Computed values

[DFT (r2SCAN)] amorphous Ti33.33O66.67, magnesium-for-titanium substitution, averaged over sites, EF = E_VBM, chemical potentials from hcp Mg and ω-phase Ti (remark: the same calculation in HSE06 failed its lab check; a learned potential made the glass): E_f (q = 0) = 4.62 eV, E_f (q = -1) = 6.01 eV, E_f (q = -2) = 6.64 eV
[DFT (r2SCAN)] amorphous InGaZnO4, Nb on Ga's site, mean over sites, Fermi level at the valence band's top, against bcc Nb and α-Ga (remark: the same calculation in HSE06 failed its lab check; a learned potential made the glass): E_f (q = +2) = -5.19 eV